Computed values

r²SCAN predicts that Al2MoTi5 (I4/mmm, no. 139) has an Al quadrupolar coupling constant C_Q (absolute value) of 5.99 MHz and a maximum aluminum nuclear quadrupole resonance (NQR) frequency of 1.80 MHz.
r²SCAN gives Fe6MnCr (R-3m, no. 166) a Mn quadrupolar coupling constant C_Q (absolute value) of 12.9 MHz and a maximum manganese nuclear quadrupole resonance (NQR) frequency of 3.88 MHz.